1. TlSrSeCl in R3m, rhombohedral: r2SCAN+rVV10 energy of formation -1.81 eV/atom
2. Ca4Bi0.467Sb1.533O in I4/mmm, random alloy: r2SCAN+rVV10 energy of formation -1.85 eV/atom
3. PbxMn1−xS (x = 0.25) in Fm-3m, cubic, configurationally random alloy: r2SCAN+rVV10 energy of formation -0.91 eV/atom
4. MgxPd1−xF2 (x = 0.25) in P4_2/mnm, tetragonal, configurationally random alloy: r2SCAN energy of formation -2.00 eV/atom
5. β-protactinium trihydride in Pm-3n, cubic: r2SCAN energy of formation -0.41 eV/atom
6. Sb16Se21S3 in P-1: r2SCAN+rVV10 energy of formation -0.29 eV/atom
7. Sr0.75La0.25Al4 in I4/mmm, random alloy: r2SCAN energy of formation -0.29 eV/atom
8. ordered Cd0.5Zn0.5Te in P-4m2, tetragonal: r2SCAN+rVV10 energy of formation -0.51 eV/atom
9. CuMoTeO6 in P2_12_12, orthorhombic: r2SCAN+rVV10 energy of formation -1.48 eV/atom
10. YBiO4 in C2/c: r2SCAN energy of formation -2.20 eV/atom
11. MgxZn1−xSe (x = 0.104) in P6_3mc, hexagonal, configurationally random alloy: r2SCAN+rVV10 energy of formation -0.88 eV/atom
12. CaAu0.5Cu0.5In2 in Cmcm, random alloy: r2SCAN energy of formation -0.52 eV/atom
13. Lu2Ru1.75Ti0.25O7 in Fd-3m, random alloy: r2SCAN energy of formation -2.56 eV/atom
14. CuAlxGa1−xS2 (x = 0.125) in I-42d, tetragonal, configurationally random alloy: r2SCAN energy of formation -0.74 eV/atom
15. Zr3Al2O in P4_132, cubic: r2SCAN energy of formation -1.32 eV/atom
16. BiFexAl1−xO3 (x = 0.5) in R3c, rhombohedral, configurationally random alloy: r2SCAN+U energy of formation -1.93 eV/atom
17. SrxBa1−xTiO3 (x = 0.619) in Pm-3m, cubic, configurationally random alloy: r2SCAN (remark: The cell didn't keep the structure that is given, since the atoms of one kind of site moved 0.09 Å together, so its values are those of a distorted form) energy of formation -3.43 eV/atom
18. AlS (aluminum monosulfide) in C2/m, monoclinic: r2SCAN+rVV10 energy of formation -0.95 eV/atom
19. Ruddlesden-Popper Ba2ZrO4: r2SCAN energy of formation -3.38 eV/atom
20. Ti3Te3Se in C2/m, monoclinic, configurationally random alloy: r2SCAN+rVV10 energy of formation -0.98 eV/atom
21. VxTi1−xB2 (x = 0.5) in P6/mmm, hexagonal, configurationally random alloy: r2SCAN energy of formation -0.94 eV/atom
22. Ir2O5 in C2/c, monoclinic: r2SCAN energy of formation -0.75 eV/atom
23. Ca3Ge0.381Sn0.619O in Pm-3m, cubic, configurationally random alloy: r2SCAN energy of formation -1.78 eV/atom
24. PtTiSe4 in P2/m, monoclinic: r2SCAN+rVV10 energy of formation -0.80 eV/atom